First-principles data

Crystal & Symmetry & Case & experiment & Method & Remark & Result \\
\hline
CsKSiAs$_{2}$ & C2/m, monoclinic & (100)-oriented surface & - & r2SCAN+rVV10 & about 0.7 eV less on a face of like energy & IE (semilocal DFT) 2.31 eV; depth of the conduction band minimum below the vacuum level in semilocal DFT 1.11 eV \\
TaW$_{4}$C$_{5}$ & Amm2, orthorhombic & - & - & r2SCAN & - & ΔH$_{f}$ -0.2 eV/atom \\
Sb14Te3 & P-3m1 & (0001) surface & - & r2SCAN+D4 & - & surface energy σ 0.1 J m⁻² \\
AgSr$_{7}$Pd$_{8}$F$_{48}$ & P$\bar{1}$, triclinic & - & - & a learned potential, on a structure that the potential relaxed and DFT didn't & - & MLIP-relaxed volume (no DFT relaxation) 14.28 Å³/atom; formation energy from a machine-learning potential on its own relaxed structure without DFT relaxation -2.258 eV/atom; machine-learned force field energy above the hull of competing phases (MLFF-optimised geometry, not optimised by DFT) 31 meV per atom \\
lithium metaaluminate & I$\bar{4}$2d, tetragonal & - & LiAlO2 (phase not stated): density = 2.55 g/cm³ & r2SCAN+U & - & D$_{calc}$ 2.72 g/cc \\
Heusler Ni$_{2}$MnSb & - & - & - & r2SCAN & - & theoretical band gap 0.0 eV \\
GdBi$_{31}$O$_{16}$Se$_{32}$ & P1, triclinic & - & - & r2SCAN+rVV10 & - & theoretical band gap 0.9 eV \\
tetraphosphorus trisulfide diiodide & Pnma, orthorhombic & (101)-oriented surface & - & r2SCAN+rVV10 & - & VBM depth below vacuum 6.1 eV \\
monoclinic digallium triselenide & - & neutral missing Ga atom, Ga-rich & - & r2SCAN & - & E$_{form}$ 3.3 eV \\
Ba7Hf4Nb2O18N & I4/mmm & - & - & r2SCAN & - & D$_{calc}$ 7.58 g/cc; signed distance to the hull of all other phases (positive above) 7 meV per atom; cohesive energy 6.74 eV/atom; DOS at E$_{F}$ 0.07 per eV per atom \\
Tl$_{3}$LuIn$_{2}$Se$_{6}$ & C2/m, monoclinic & - & - & r2SCAN & - & ΔH$_{f}$ -0.9 eV/atom \\
HfGa$_{2}$Al & I4/mmm, tetragonal & (101)-oriented surface & - & r2SCAN & - & surface energy σ 1.4 J m⁻² \\